DFT results

According to SCAN, AlIn4P2N3 [Imm2] (remark: doubtful: it includes the strain energy of another functional's geometry) has an E_mix (ref. In4AlP5 and In4AlN5, both Imm2) of 161.1 meV atom⁻¹.